According to rev-vdW-DF2, the band of the Si-N stretch of NH2 bonded to Hf and Si (one mode per cell) at the reacting site after the step N-H* + Hf(NEtMe)4 → N-Hf(NEtMe)3* + HNEtMe on alpha-cristobalite SiO2 (101) surface carrying 4.9 × 10¹⁴ NH2/cm² (1.6 nm² cell) (remark: not checked against measurements; one of several forms of this termination; the product may have lower forms; less sure, as it couples to atoms that were held) has an out-of-plane IR intensity per cell of 71 km/mol.